HSE06-D3(BJ)//r2SCAN+rVV10 run on amorphous Al2O3 with 7.2 OH/nm², reaction O-H* + Si(nBu)(OH)3 → O-Si(nBu)(OH)2* + H2O (Si(nBu)(OH)3 = butyltrihydroxysilane), 1.11 nm² cell (remark: not checked against measurements; one patch of a glass that a learned potential made; the slab has a lower form) finished: reaction energy (from the separated reactants to the adsorbed products) = -1.60 eV, reaction energy (from the separated reactants to the separated products) = -0.89 eV, desorption energy of the gaseous product = 0.71 eV
ωB97M-V//r2SCAN+rVV10 run on 3-hexyne adsorbed on Si(100)-(2×1), with one Cl on each dimer atom, coverage 0.85 per nm², intact (remark: not checked against measurements; at best metastable, as a reacted form is lower in r2SCAN+rVV10) finished: adsorption energy (negative if bound) = -0.44 eV